Calculated properties

| crystal | space group | case | theory | remark | maximum long-time d-shell magnetic moment in the paramagnetic phase [μB] | largest instantaneous d-shell magnetic moment [μB] |
|---|---|---|---|---|---|---|
| Al2PtRh | Cmmm, no. 65 | - | PBEsol+DMFT | - | 0.052 | 1.114 |
| chalcopyrite-type zinc tin antimonide | - | vanadium-for-Sn substitution, 1 in every 8 substituted | PBEsol+DMFT | - | 3.143 | 3.422 |
| FeYGe2 | R-3m, no. 166 | - | PBEsol+DMFT | not the ground state | 1.000 | 1.962 |
| Ti4BaO6 | P4/mmm, no. 123 | Hf-for-Ti substitution (4-fold site), 1 in every 12 substituted | PBEsol+DMFT | - | 0.266 | 1.472 |